InGaZnO4 (amorphous, quench rate = 270 K/ps), Ga atom (bonded to 4 O at 1.84 to 1.85 Å) (the lower in coupling of 2 such), quenched sample no. 6, free of defects / LAK on r2SCAN geometries (remark: such values missed their lab check; a learned potential made the glass) / ⁷¹Ga quadrupole coupling C_Q (eQV_zz/h) 10.5 MHz
amorphous Ga2O3, Ga atom (with a share of the trapped electrons; neighbours O at 1.88, 1.96, 1.97 and 2.18 Å; nearest metal Ga at 2.41 Å; 3.43 Å from the defect) at interstitial H (charge -1; as a hydroxyl; nearest metals Ga at 2.2 Å, Ga at 2.7 Å, Ga at 3.0 Å, Ga at 3.2 Å and Ga at 3.3 Å) / LAK on r2SCAN geometries (remark: such values missed their lab check; a learned potential made the glass; metals trap two of the electrons, and in HSE06 such forms are almost never as stable as charge +1; includes a lasting rearrangement of the glass) / ⁷¹Ga quadrupole coupling C_Q (eQV_zz/h) -28.0 MHz / asymmetry ηQ of the quadrupole coupling tensor 0.38
a-InGaZnO (In:Ga:Zn = 2:2:1), Ga atom (bonded to 4 O; 2.68 Å from the defect) at interstitial H (charge -1; as H on metal; nearest metals In at 1.8 Å, In at 1.9 Å, Ga at 2.7 Å, Ga at 3.2 Å and In at 3.4 Å) / LAK on r2SCAN geometries (remark: such values missed their lab check; a learned potential made the glass; usually not the lowest form at this charge; the sign means little, as η is near 1) / ⁷¹Ga quadrupole coupling C_Q (eQV_zz/h) 12.5 MHz
a-InGaZnO (In:Ga:Zn = 4:1:1), Ga atom (bonded to 4 O; 2.46 Å from the defect) at interstitial H (charge +1; as a hydroxyl; nearest metals Ga at 2.5 Å, In at 2.5 Å, In at 2.5 Å, Zn at 2.7 Å and In at 3.3 Å) / DFT-r2SCAN (remark: such values missed their lab check; a learned potential made the glass) / ⁷¹Ga quadrupole coupling C_Q (eQV_zz/h) 9.4 MHz / asymmetry ηQ of the quadrupole coupling tensor 0.73
amorphous Ga-Zn-O with Ga:Zn = 2:1, Ga atom (bonded to 4 O at 1.80 to 1.93 Å) (the higher in coupling of 2 such), quenched sample no. 2, free of defects / r2SCAN with semicore states (remark: such values missed their lab check; a learned potential made the glass) / ⁷¹Ga quadrupole coupling C_Q (eQV_zz/h) 13.9 MHz
a-InGaZnO (In:Ga:Zn = 1:3:2), Ga atom (bonded to 4 O; 3.76 Å from the defect) at interstitial H (charge -1; as a hydroxyl; nearest metals Ga at 2.4 Å, Zn at 2.7 Å, Ga at 2.9 Å, In at 3.1 Å and In at 3.2 Å) / DFT-r2SCAN (remark: such values missed their lab check; a learned potential made the glass; metals trap two of the electrons, and in HSE06 such forms are almost never as stable as charge +1; includes a lasting rearrangement of the glass) / ⁷¹Ga quadrupole coupling C_Q (eQV_zz/h) -13.1 MHz / asymmetry ηQ of the quadrupole coupling tensor 0.88
a-InGaZnO (In:Ga:Zn = 1:4:1), Ga atom (bonded to 5 O at 1.84 to 2.27 Å), quenched sample no. 1, free of defects / r2SCAN with semicore states (remark: such values missed their lab check; a learned potential made the glass) / ⁷¹Ga quadrupole coupling C_Q (eQV_zz/h) -16.3 MHz
a-InGaZnO (In:Ga:Zn = 3:1:1), Ga atom (bonded to 4 O at 1.84 to 2.00 Å), quenched sample no. 4, free of defects / r2SCAN with semicore states (remark: such values missed their lab check; a learned potential made the glass) / ⁷¹Ga quadrupole coupling C_Q (eQV_zz/h) 26.6 MHz